First-principles data

HSE06 run on Al4SnSe7 in Pc, aluminum self-interstitial finished: transition level above valence band (+3/+2) = 0.90 eV, transition level below conduction band (+3/+2) = 2.31 eV, transition level above valence band (+2/+1) = 1.00 eV, transition level below conduction band (+2/+1) = 2.21 eV, transition level above valence band (+1/-1) = 2.55 eV, transition level below conduction band (+1/-1) = 0.66 eV
HSE06 run on ZB GaAs, complex formed by a nitrogen-for-arsenic substitution and a boron-for-gallium substitution (remark: B_Ga–N_As(-2) has rearranged away from the named sites) finished: binding energy (positive if they attract) (B_Ga(0) + N_As(0) + 2 e⁻ → B_Ga–N_As(-2)) = 0.46 eV
r2SCAN+U run on MgMn2O4 in Cm, (110) surface, ending in half a plane of Mn over Mn and 4 O, from the bulk band edges finished: ionization potential = 3.40 eV
r2SCAN run on L12 ScAl3, Ir as a dilute alloying solute (remark: it replaces Al) finished: heat of solution at saturation = 0.85 eV, change of volume = -3.7 Å³ per solute atom
r2SCAN+rVV10 run on InSiSe3 in P-31m finished: calculated least direct gap = 1.72 eV
r2SCAN on a learned potential's paths run on CuV2O6 in P-1, Cu migration by the vacancy mechanism, charge: 2, path: the easiest finished: migration barrier = 0.86 eV
r2SCAN+rVV10 with HSE06 band edges run on BaMg2Sb2 in P-3m1, nickel-for-magnesium substitution finished: unpaired electrons (charge +1) = 3, unpaired electrons (charge 0) = 2, unpaired electrons (charge -1) = 1
r2SCAN+U+rVV10 run on C4H12N2O10P2V2 in P21/c, (011) surface, ending in O over H, from the bulk band edges finished: ionization potential = 5.77 eV
r2SCAN with HSE06 band edges run on Sr6TiO8 in Fm-3m, lithium-for-strontium substitution finished: transition level above valence band (0/-1) = 1.10 eV, transition level below conduction band (0/-1) = 3.64 eV
HSE06 run on (110)-oriented chalcopyrite-type ZnSiP2 surface, ZnSiP2 termination above ZnSiP2, from the bulk band edges finished: electron affinity = 3.91 eV
r2SCAN with HSE06 band edges run on Li2CdSiS4 in Pmn21, phosphorus-for-silicon substitution, in the growth that favours it most finished: formation energy with Fermi level at valence band top (charge +1) = -1.26 eV, formation energy with Fermi level at valence band top (charge 0) = 1.73 eV, formation energy with Fermi level at valence band top (charge -1) = 4.49 eV, formation energy with Fermi level at valence band top (charge -2) = 8.71 eV
r2SCAN run on (001)-oriented LaPd2O4 surface in I41/a, half a layer of O termination above 2 Pd finished: work function = 5.66 eV
r2SCAN run on (01-15)-oriented Na2Mg(CO3)2 surface in R-3, O termination above O and O finished: calculated gap at face = 4.86 eV
HSE06 run on (001)-oriented Ag2CdSiTe2Se2 surface in C2, half a layer of Cd termination above Te, from the bulk band edges finished: electron affinity = 4.36 eV
HSE06 run on Ba7Zr(BO3)6 in R-3, boron-site vacancy finished: transition level above valence band (+2/+1) = 0.37 eV, transition level below conduction band (+2/+1) = 5.37 eV, transition level above valence band (+1/0) = 1.40 eV, transition level below conduction band (+1/0) = 4.34 eV, transition level above valence band (0/-1) = 2.23 eV, transition level below conduction band (0/-1) = 3.51 eV
r2SCAN with HSE06 band edges run on ferroelectric orthorhombic HfO2, potassium interstitial defect (remark: further charges may be stable) finished: unpaired electrons (charge +1) = 0.00, unpaired electrons (charge 0) = 1